Calculated properties

An O atom (in C9H17N2O3Zr; bonded to H and O; donating an H bond to O) of the adsorbed product of the step O-Zr(C5H5)(NMe2)2* + O3 → O-Zr(C5H5)(NMe2)(NMeCH2-OOOH)* (earlier: ZrCp(NMe2)3 binds at O-H and loses NMe2 as HNMe2) on α-cristobalite SiO2(101) surface with 4.9 single silanol groups per nm² (adsorption density 0.61 nm⁻²) was studied in HSE06 ΔSCF on r2SCAN+rVV10 geometries (remark: its lab check passed, but had no case like this; the product may have lower forms; less sure, as electrons probably drifted into a level that the hole pulls down), where its E_B(O 1s) (adsorbate-free surface E_vac = 0, calibrated to one experimental line) equals 539.20 eV and its XPS chemical shift of O 1s from the substrate component equals 1.25 eV.
Within r2SCAN ΔSCF on r2SCAN+rVV10 geometries, a surface O atom (bonded to 2 Zr, and to C of the adsorbate; 0.6 Å below the adsorbate-free surface's top heavy atom) beside intact adsorbed CF3COOH on ZrO2(-111) (monoclinic, hydroxylated, bridging OH at 4.5 nm⁻²) (adsorption density 0.75 nm⁻²) (remark: its lab check passed, but had no case like this; at best metastable, as a reacted form is lower; a bond of the surface opens) is found to have an E_B(O 1s) (adsorbate-free surface E_vac = 0, calibrated to one experimental line) of 536.41 eV, a XPS chemical shift of O 1s from the substrate component of 1.75 eV, an O 1s initial-state shift vs. the substrate line of 1.10 eV and an O 1s final-state shift vs. the substrate line of 0.65 eV.
Within r2SCAN ΔSCF on r2SCAN+rVV10 geometries, a surface O atom (bonded to Zn, and to Si of the adsorbate; accepting an H bond from O; 0.6 Å above the adsorbate-free surface's top heavy atom) beside reacted SiH2I2 (split into SiH2 (on O) and 2 × I (on Zn)) on hydroxylated wurtzite ZnO(0001), with 5.6 bridging OH per nm² (coverage 0.92 per nm²) (remark: its lab check passed, but had no case like this; the slab has an unscreened polarization field; the slab's own field lowers the top's lines by roughly 0.2 eV against the substrate's; other products may be lower) is found to have an E_B(O 1s) (adsorbate-free surface E_vac = 0, calibrated to one experimental line) of 533.74 eV, a XPS chemical shift of O 1s from the substrate component of 0.46 eV and an O 1s initial-state shift vs. the substrate line of -0.45 eV.
Within PBEsol ΔSCF on r2SCAN+rVV10 geometries, an O atom (in H2O2Zr; bonded to H and Zr, and to Hf of the surface) of the adsorbed product of the step O-H* + O-Zr(OH)3* → (O)2Zr(OH)2* + H2O (earlier: ZrCl4 binds at O-H and loses Cl as HCl, then H2O replaces the grafted group's Cl with OH, releasing HCl (three times)) on hydroxylated monoclinic HfO2(-111), with 2.3 terminal OH and 2.3 bridging OH per nm² (coverage 0.76 per nm²) (remark: its lab check passed, but had no case like this; the product may have lower forms) is found to have an E_B(O 1s) (adsorbate-free surface E_vac = 0, calibrated to one experimental line) of 537.18 eV and a XPS chemical shift of O 1s from the substrate component of 1.83 eV.
Within PBEsol ΔSCF on r2SCAN+rVV10 geometries, a surface O atom (bonded to 3 Al, and to W of the adsorbate; 0.2 Å below the adsorbate-free surface's top heavy atom; one of 2 alike) beside the adsorbed product of the step WF5* → WF4* + F* (earlier: WF6 dissociates at its bond to F) on pristine α-Al2O3(0001) (adsorption density 0.73 nm⁻²) (remark: its lab check passed, but had no case like this; the product may have lower forms) is found to have an E_B(O 1s) (adsorbate-free surface E_vac = 0, calibrated to one experimental line) of 537.13 eV and a XPS chemical shift of O 1s from the substrate component of 1.66 eV.